Mg3Au2Al (Immm, #71) was studied in r2SCAN, where its E_f equals -0.43 eV per atom.
MnBPO4(OH)2 (P3121) was studied in r2SCAN+U, where its E_f equals -2.15 eV per atom.
Within r2SCAN+rVV10, C3H16As2N2O8 (C2/c, #15) is found to have an E_f of -0.75 eV per atom.
Ba6P2TeBr3 (C2/m, #12) was studied in r2SCAN+rVV10, where its E_f equals -1.91 eV per atom.
Within r2SCAN, Pd2CuIn (Fm-3m, #225) is found to have an E_f of -0.42 eV per atom.
Within r2SCAN, Na6FeH8 (Fm-3m, #225) is found to have an E_f of -0.21 eV per atom.
C16H12Br2N4Zn (P-1, #2) was studied in r2SCAN+rVV10, where its E_f equals -0.06 eV per atom.
Na2CeScSe4 (P2/m, #10) was studied in r2SCAN+rVV10, where its E_f equals -1.87 eV per atom.
Within r2SCAN+rVV10, BaSiTe3 (P-1, #2) is found to have an E_f of -0.88 eV per atom.
Within r2SCAN, ScPdAl4 (Cmcm, #63) is found to have an E_f of -0.57 eV per atom.
Within r2SCAN, TiTaCrRh (P4mm) is found to have an E_f of -0.37 eV per atom.
Y3MnRh8 (R3m, #160) was studied in r2SCAN, where its E_f equals -0.62 eV per atom.